First-principles data

- monoclinic ordered YTa0.5Nb0.5O4 in C2, No. 5, neutral Nb interstitial (Nb_{i}), 24-atom supercell, referenced to the pure elements: MACE-MPA-0 (machine-learned potential) E_f 3.98 eV
- orthorhombic ZrTi2N3 (001) surface in Immm, No. 71, slab thickness = 4.6 Å: DFT-LDA (remark: doubtful: it includes the strain energy of another functional's geometry) specific surface energy 3.36 J/m2
- orthorhombic PtPdGeSi (100) surface in Pmn21, No. 31, slab thickness = 5.4 Å: GGA-PBE DOS within ~0.2 eV of E_F 0.450 states/eV per atom
- monoclinic ordered Ge1.5Sn0.5SiN4 in C2, No. 5: MACE-MPA-0 (machine-learned potential) ΔE_f -0.30 eV/atom
- trigonal HfZr2N3 in P-3m1, No. 164, Hf-site Nb (Nb_{Hf}), substituted fraction x = 1/4: PET-OMat-S (machine-learned potential) ΔE_sub 1.63 eV
- cubic CsKSnCl6 in F-43m, No. 216: PBE+D3(BJ) calculated electronic band gap 2.47 eV
- BaZnO2 in P3121, (10-10) surface, 6.8 Å film: PET-OMat-S (machine-learned potential) specific surface energy 0.74 J/m2
- rhombohedral ordered Sc0.25In0.25Al0.5N (11-20) surface in R-3m, No. 166, slab thickness = 6.2 Å: rev-vdW-DF2 calculated minimum direct band gap 0.206 eV
- TaNb in Cmmm, (010) surface, 4.6 Å film: GGA-PBE work function φ 4.66 eV
- monoclinic TiS3 (titanium trisulfide) in P21/m, No. 11, freestanding sheet, N = 2 layers: r2SCAN+D3(BJ) electron affinity (EA) 5.07 eV
- CdO in Fm-3m, (001) surface, 11.8 Å film: GGA-PBE (remark: doubtful: it includes the strain energy of another functional's geometry) specific surface energy 0.45 J/m2; vs experiment: CdO (Fm-3m): mean surface energy 0.5 J/m² (rough surface enthalpy from heat of dissolution of powder, heat of solution calorimetry)
- trigonal ordered Cd0.5Hg0.5S (11-20) surface in P3m1, No. 156, slab thickness = 6.2 Å: HSE06 hybrid DFT ionization potential (IP) 6.51 eV
- Al2AsSb in P-4m2: PBE0@PBE calculated widest gap in the density of states around E_F 1.916 eV, calculated occupied-unoccupied gap 1.916 eV
- trigonal TaW2Mo2C5 in P3m1, No. 156: GGA-PBEsol unit-cell parameter a 2.916 Å, c-axis length 14.15 Å
- rhombohedral Hf2Ti2CN3 in R-3m, No. 166: r2SCAN meta-GGA (remark: doubtful: it includes the strain energy of another functional's geometry) ΔE_f -1.76 eV/atom
- trigonal MnFe2Ni9 (0001) surface in P-3m1, No. 164, slab thickness = 18.2 Å: GGA-PBEsol DOS within ~0.2 eV of E_F 0.809 states/eV per atom, spin polarisation near the Fermi level -49.63 %, maximum atom-resolved spin moment 3.078 Bohr magnetons
- monoclinic ordered Ga0.6Al0.4As0.2Sb0.8 in Cm, No. 8: GGA-PBEsol (remark: doubtful) conduction-band effective mass 0.04 m_e
- B1 aluminum nitride: GGA-PBEsol calculated electronic band gap 4.46 eV; vs experiment: AlN (phase not stated): band gap 6.2 eV (extrapolated to 0 K, Varshni fit)
- Cu (copper), slab cut parallel to the (001) plane, thickness of about 7 Å, with substitution of the outermost Cu by Sb: GGA-PBE work function φ 3.50 eV
- rhombohedral ordered InSe0.5S0.5 in R3m, No. 160, freestanding sheet, N = 2 layers: PBE+D3(BJ) (remark: doubtful) ionization potential (IP) 6.02 eV
- cubic Mn (manganese) in Fm-3m, No. 225, (001) face, slab thickness = 14.0 Å: GGA-PBEsol (remark: doubtful) work function φ 4.40 eV; vs experiment: Mn (I-43m): work function 3.8 eV (photoelectric)
- orthorhombic ordered TaW0.5Mo0.5S4 in Pmm2, No. 25: PBE+D3(BJ) (remark: doubtful) DOS within ~0.4 eV of E_F 0.412 states/eV per atom
- rhombohedral KLuS2 (potassium lutetium sulfide) in R-3m, No. 166, neutral K vacancy (V_{K}), 28-atom supercell, referenced to the pure elements: GGA-PBE E_f 3.02 eV
- Na4Li2CdCl8 in I4/mmm: SevenNet-0+D3(BJ) (machine-learned potential) V/N 21.5 Å³ per atom